Calculated properties

Calculations on C19H11Br2NO (space group P-1, #2) with r²SCAN+rVV10 yield a formation energy of 0.0 eV/atom. Calculations on Pd2Ag2Zn (space group I4/mmm) with DFT-r2SCAN yield a formation energy of -0.3 eV/atom. With DFT-r2SCAN, we obtain for In1 Nb1 O6 Ti1 (space group P-31c, #163) a formation energy of -2.7 eV/atom. Calculations on Bi1 F1 Mo1 O4 (space group P21/c, #14) with DFT-r2SCAN yield a formation energy of -2.1 eV/atom. Calculations on Sc4NiRh2Ga (space group R-3m) with DFT-r2SCAN yield a formation energy of -0.8 eV/atom. With DFT-r2SCAN, we obtain for Ge2 Si1 V5 (space group I4/mcm, #140) a formation energy of -0.5 eV/atom. With DFT-r2SCAN, we obtain for H1 Na1 P1 Se3 (space group C2/m, #12) a formation energy of -0.4 eV/atom. With DFT-r2SCAN, we obtain for Heusler Ni2MnGe (space group Fm-3m) a formation energy of -0.3 eV/atom. With DFT-r2SCAN, we obtain for Er1 P1 Pd1 (space group Pnma, #62) a formation energy of -1.4 eV/atom. With DFT-r2SCAN, we obtain for Cu1 Ti2 W1 (space group P4/mmm, #123) a formation energy of 0.0 eV/atom. With DFT-r2SCAN, we obtain for As1 Cs1 Mg1 O4 (space group R-3, #148) a formation energy of -2.1 eV/atom. With DFT-r2SCAN, we obtain for Mg1 Pd3 Zn2 (space group P4/mmm, #123) a formation energy of -0.6 eV/atom. Calculations on Br2 Cd1 F1 Tl1 (space group P21/m, #11) with r²SCAN+rVV10 yield a formation energy of -1.4 eV/atom. With r²SCAN+U+rVV10, we obtain for I2 Ni1 Te1 (space group P21/m, #11) a formation energy of -0.1 eV/atom. Calculations on O4 Pa1 Sr2 (space group Pbam, #55) with DFT-r2SCAN yield a formation energy of -3.4 eV/atom. With r²SCAN+rVV10, we obtain for I1 Tc1 Th1 (space group R-3m, #166) a formation energy of -0.8 eV/atom.